Calculated properties

crystal & theory & remark & result \\
\hline
2D heterostructure PtTeSe/HfSeS & r²SCAN+rVV10 with HSE06 band edges & - & conduction band offset (PtTeSe relative to HfSeS) 0.193 eV \\
2D heterostructure PtSTe/GeS & r²SCAN+rVV10 with HSE06 band edges & - & conduction band offset (PtSTe relative to GeS) -0.671 eV \\
2D heterostructure GaSe/In2Se3-tet & r²SCAN+rVV10 with HSE06 band edges & - & conduction band offset (GaSe relative to In2Se3-tet) 0.618 eV \\
2D heterostructure MgCl2/WS2 & r²SCAN+rVV10 with HSE06 band edges & - & conduction band offset (MgCl2 relative to WS2) 2.05 eV \\
2D heterostructure GaS/In2Se3-up & r²SCAN+rVV10 with HSE06 band edges & - & conduction band offset (GaS relative to In2Se3-up) 1.80 eV \\
2D heterostructure LaOBr/phosphorene & r²SCAN+rVV10 with HSE06 band edges & - & conduction band offset (LaOBr relative to phosphorene) 1.45 eV \\
YOBr on BiOI & r²SCAN+rVV10 with HSE06 band edges & - & conduction band offset (YOBr relative to BiOI) 2.70 eV \\
2D heterostructure GaS/BiI3 & r²SCAN+rVV10 with HSE06 band edges & - & conduction band offset (GaS relative to BiI3) 1.12 eV \\
2D heterostructure PtSeTe/MoSSe & r²SCAN+rVV10 with HSE06 band edges & - & conduction band offset (PtSeTe relative to MoSSe) -0.0955 eV \\
2D heterostructure MoTeS/WSe2 & r²SCAN+rVV10 with HSE06 band edges & - & conduction band offset (MoTeS relative to WSe2) -1.18 eV \\
2D heterostructure MoSe2/TiNBr & r²SCAN+rVV10 with HSE06 band edges & unreliable, as it has next to no gap & conduction band offset (MoSe2 relative to TiNBr) 1.54 eV \\
2D heterostructure HgI2/HfS2 & r²SCAN+rVV10 with HSE06 band edges & - & conduction band offset (HgI2 relative to HfS2) 0.962 eV \\
2D heterostructure CdBr2/GaSe & r²SCAN+rVV10 with HSE06 band edges & - & conduction band offset (CdBr2 relative to GaSe) -0.176 eV \\
2D heterostructure MoTeSe/Bi2Te3 & r²SCAN+rVV10 with HSE06 band edges & - & conduction band offset (MoTeSe relative to Bi2Te3) 0.827 eV \\
MgAl2S4 on ZrS3 & r²SCAN+rVV10 with HSE06 band edges & - & conduction band offset (MgAl2S4 relative to ZrS3) 1.68 eV \\
2D heterostructure WTeSe/SnSe2 & r²SCAN+rVV10 with HSE06 band edges & - & conduction band offset (WTeSe relative to SnSe2) 1.04 eV \\
SnSb2Te4 on MoSeTe & r²SCAN+rVV10 with HSE06 band edges & - & conduction band offset (SnSb2Te4 relative to MoSeTe) -0.934 eV \\
2D heterostructure WTeS/Mo0.75W0.25Se2 & r²SCAN+rVV10 with HSE06 band edges & - & conduction band offset (WTeS relative to Mo0.75W0.25Se2) -0.614 eV \\
2D heterostructure HfNBr/In2Se3-oct & r²SCAN+rVV10 with HSE06 band edges & - & conduction band offset (HfNBr relative to In2Se3-oct) 1.34 eV \\
2D heterostructure Sb2Te3/In2Se3-tet & r²SCAN+rVV10 with HSE06 band edges & - & conduction band offset (Sb2Te3 relative to In2Se3-tet) -0.599 eV \\
2D heterostructure WTe2/PdSe2 & r²SCAN+rVV10 with HSE06 band edges & - & conduction band offset (WTe2 relative to PdSe2) 0.0300 eV \\
2D heterostructure BiClTe/GeS & r²SCAN+rVV10 with HSE06 band edges & - & conduction band offset (BiClTe relative to GeS) -1.33 eV \\
2D heterostructure HfNBr/SnS & r²SCAN+rVV10 with HSE06 band edges & - & conduction band offset (HfNBr relative to SnS) -1.11 eV \\
2D heterostructure GaS/BiBrTe & r²SCAN+rVV10 with HSE06 band edges & - & conduction band offset (GaS relative to BiBrTe) 1.02 eV \\